Calculated properties

- Ga₃Al₂P₄Sb (R3m): HSE06 calculated band gap 0.6 eV
- Ca2GeSi (Amm2): optB88-vdW calculated band gap 0.0 eV
- WSSe (P-3m1), -2.4% biaxial strain in the (0001) plane: LDA volume 18 Å³/atom
- CaZnP (C2/m): HSE06 formation energy -0.8 eV/atom